DFT results

Compound	Symmetry	Functional	Result
AlPS4	P222	hybrid DFT (HSE06)	computed E_g (direct) 3.87 eV; computed band-gap energy (incl. SOC) 3.67 eV
PaNaCsS3	P21/m	hybrid DFT (HSE06)	computed E_g (direct) 2.19 eV
Zn4RbAsP2	P4/mmm	hybrid DFT (HSE06)	computed E_g (direct) 1.03 eV; computed band-gap energy (incl. SOC) 0.98 eV
C9H6Br3N	P-1	hybrid DFT (HSE06)	computed E_g (direct) 3.91 eV; computed band-gap energy (incl. SOC) 3.81 eV
La2SiCl2	R-3m	hybrid DFT (HSE06)	computed E_g (direct) 0.80 eV; computed band-gap energy (incl. SOC) 0.60 eV
NbAg3Te4	P-43m	hybrid DFT (HSE06)	computed E_g (direct) 2.02 eV; computed band-gap energy (incl. SOC) 1.52 eV; computed direct band gap with SOC 2.00 eV
PbKO2	P-1	hybrid DFT (HSE06)	computed E_g (direct) 2.68 eV; computed band-gap energy (incl. SOC) 2.55 eV; computed direct band gap with SOC 2.68 eV
C10H11NO4	P-1	hybrid DFT (HSE06)	computed E_g (direct) 3.88 eV; computed band-gap energy (incl. SOC) 3.69 eV
UOSeBr	R3m	hybrid DFT (HSE06)	computed E_g (direct) 1.86 eV
Cr2Tl3KO8	P-3m1	hybrid DFT (HSE06)	computed E_g (direct) 3.48 eV; computed band-gap energy (incl. SOC) 3.20 eV; computed direct band gap with SOC 3.36 eV
Cs2CuF4	Cmce	DFT (r2SCAN)	computed E_g (direct) 2.10 eV
ZrMnS3	P21/m	DFT (r2SCAN)	computed E_g (direct) 0.74 eV